* Ba5Ga2Sb (Fmmm): DFT-LDA electronic DOS in a window of about ±0.4 eV centered on the Fermi energy 0.881 states/eV per atom
* Hf1 S2 Se8 Sn4 (P3m1): PET-OMat-S+D3(BJ) (machine-learned potential) compression modulus 33 GPa